Calculated properties

ordered BeMgSe<sub>0.5</sub>Te<sub>1.5</sub> (P-4m2) was studied in r²SCAN (remark: doubtful), where its hole mass (harmonic mean over directions) equals 0.442 m_e.

NaGaSi (P6<sub>3</sub>/mmc) was studied in r²SCAN (remark: doubtful), where its hole mass (harmonic mean over directions) equals 0.195 m_e.

Within PBEsol, YAl2Ga2N5 (R3m) is found to have a hole mass (harmonic mean over directions) of 0.710 m_e.

Within rVV10, Zn<sub>2</sub>F<sub>3</sub>I (Cm) (remark: doubtful) is found to have a hole mass (harmonic mean over directions) of 1.129 m_e.

Within r²SCAN+rVV10, Sn<sub>3</sub>MgO<sub>4</sub> (Amm2) is found to have a hole mass (harmonic mean over directions) of 0.770 m_e.

Within SOGGA, Mg<sub>2</sub>Zn<sub>5</sub>S<sub>7</sub> (R3m) is found to have a hole mass (harmonic mean over directions) of 0.537 m_e.

Within r²SCAN, BaSr3AsSbBr2 (Pm) (remark: doubtful) is found to have a hole mass (harmonic mean over directions) of 0.651 m_e.

ordered BiSeI<sub>0.5</sub>Br<sub>0.5</sub> (Pm) was studied in TASK, where its hole mass (harmonic mean over directions) equals 1.632 m_e.